Calculated properties

crystal	space group	system	theory	remark	result
silicon vacancy close to the Si(001)/Si4O5N2 interface	-	0.6 Å into the Si from interface 2, at a site bonded to 2 O + 2 Si	DFT (r2SCAN)	one site in one model; one charge is only metastable; includes a wider rearrangement of the stack; the carrier is trapped on other atoms nearby; its rebonding leaves an atom further out short of a bond; the same calculation in HSE06 missed its lab check	(+2/+1) charge transition level above the Si VBM -0.25 eV
reaction Si2Cl6* → SiCl2SiCl3* + Cl* on Ni-terminated δ-Ni2Si(100) (axes b < a < c) precovered with 3.8 Cl per nm²	-	1.05 nm² cell	harmonic transition-state theory on RPBE//rev-vdW-DF2	the layer rearranges into a higher form than its reference, and a lower one may exist; any barrier to entering the layer is left out; DFT didn't follow the whole path; may be too fast, as any rise to the separated fragments isn't counted	log10(reaction probability per collision from the gas) at 300 °C, site blocking by the layer ignored -17.9
Cu(P(CH3)3)(acac) adsorbed on Al/Cu-terminated θ-CuAl2(101)	-	acac: acetylacetonate	rev-vdW-DF2	this method missed its lab check; some starts fell apart, so it may be short-lived	adsorption energy (negative values indicate binding) -2.69 eV; ΔEf (vs. Cu(s), CH4(g), H2O(g), PH3(g), H2(g)) 4.33 eV
3C-SiC	F-43m	B on Si's site next to C on Si's site, 3C polytype, charge +1, Cs symmetry, local vibrational mode: the 6th highest of 6, mostly of atoms other than the defect's C and B, in a phonon gap	DFT (r2SCAN)	its lab check passed, but had no case like this; the structure may be metastable in r2SCAN	harmonic vibrational frequency shift on substituting ¹⁰B for the defect's ¹¹B 2.5 cm^-1
GaP	-	selenium incorporated on the phosphorus sublattice (Se_{P}), charge +1	DFT (r2SCAN)	-	avg. Bader charge (4 Ga sites, 2.5 Å from defect center) 0.82 e; avg. Bader charge (11 P sites, 3.9 Å from defect center) -0.79 e
adsorbate-free Cu (111) facet	-	Si atom (in H3OSi; bonded to 2 H and O, and to 3 Cu of the surface) of reacted SiH3(OH) (split into H3OSi (on Cu) and H (on Cu)), coverage 1.14 per nm²	r2SCAN ΔSCF on r2SCAN+rVV10 geometries	not checked against measurements; other products may be lower	vacuum-referenced Si 2p3/2 BE shift (adsorbate-free substrate's work function added) from the gas-phase SiH3(OH) value for Si with bonds to 3 H and O -2.67 eV; initial-state part of the Si 2p3/2 shift (relative to Si bonded to 3 H and O in gaseous SiH3(OH), after adding the adsorbate-free surface's work function) 0.94 eV; final-state (screening) part of the Si 2p3/2 shift (relative to Si bonded to 3 H and O in gaseous SiH3(OH), after adding the adsorbate-free surface's work function) -3.61 eV
Fe	Im-3m, no. 229	in tension along [110], other stresses relaxed	DFT (PBEsol)	past the first instability in PBEsol	transverse strain perpendicular to the loading direction and to [001] at 15% tensile strain -0.2 %; transverse strain perpendicular to the loading direction and to [001] at 17.5% tensile strain 0.2 %; transverse strain perpendicular to the loading direction and to [001] at 20% tensile strain 0.7 %; transverse strain perpendicular to the loading direction and to [001] at 22.5% tensile strain 1.0 %; transverse strain perpendicular to the loading direction and to [001] at 25% tensile strain 1.2 %; transverse strain perpendicular to the loading direction and to [001] at 27.5% tensile strain 1.3 %
m-ZrO2	-	hafnium–yttrium defect pair (Hf_{Zr}–Y_{Zr}), charge +1, spin 1, about C1 symmetry, nucleus: O with 2 Zr at 2.12 to 2.14 Å, 1 O at 2.26 Å and 1 Y at 2.26 Å, 2.65 Å from the atom with the most spin	hybrid DFT (HSE06)	-	isotropic ¹⁷O hyperfine constant A_iso -33.0 MHz; uniaxial hyperfine constant b of the oxygen-17 nucleus (A∥ = a + 2b) -38.1 MHz; electric quadrupole interaction constant eQV_zz/h of O-17 -8.72 MHz; EFG asymmetry parameter η 0.17; atomic spin population (Voronoi partitioning) 0.487 electrons; s contribution to the site's PAW-sphere spin magnetisation 0.011 electrons
rearranged amorphous Al2O3 with F	-	one impact of a neutral 15 eV Ar atom, incident along the normal, aimed at a point 0.1 Å from the highest atom, which is F, on a line that passes 0.07 Å from F 1.3 Å above the top and 0.98 Å from Al at the top, slab at 0 K	r2SCAN molecular dynamics	one trajectory, not a mean; a learned potential made the glass	largest depth attained by Ar along the inward normal from the uppermost host atom (negative above it) -0.76 angstrom; minimum projectile–Al separation during the impact 2.88 angstrom; minimum projectile–F separation during the impact 1.68 angstrom; minimum projectile–O separation during the impact 2.68 angstrom
TiO2	P42/mnm	rutile-type structure, in tension along [100], other stresses relaxed	DFT (r2SCAN)	this method missed its lab check; in r2SCAN an instability sets in before the peak	ideal strength in tension (first peak of the true stress vs. strain curve) 33.2 GPa; ideal strength normalized by Young's modulus 0.217
amorphous In-Ga oxide (In:Ga = 1:5)	-	O atom (neighbours Ga at 1.86 Å (which has 4 O), Ga at 1.92 Å (5 O), In at 2.12 Å (5 O); 3.59 Å from the defect) at an O vacancy (charge 0; the missing O was bonded to 1 In and 2 Ga; nearest metals Ga at 1.5 Å, In at 1.8 Å, Ga at 2.3 Å, Ga at 3.2 Å and Ga at 3.4 Å)	HSE06 on r2SCAN geometries	such values missed their lab check; a learned potential made the glass; the sign means little, as η is near 1	C_Q (e²qQ/h) of ¹⁷O 2.99 MHz; EFG asymmetry parameter η 1
Al7GaN8	Cm, no. 8	platinum interstitial (Pt_{i}), an ordered alloy	r2SCAN with HSE06 band edges	a lower state may be missing; spin-orbit coupling matters here, and is left out; less sure for a partly filled d or f shell; an unsure finite-size correction; a charge may not be stable; the host's gap may be too narrow	E(3+/2+) - E_VBM 0.98 eV; E_CBM - E(3+/2+) 4.25 eV; E(2+/+) - E_VBM 1.16 eV; E_CBM - E(2+/+) 4.07 eV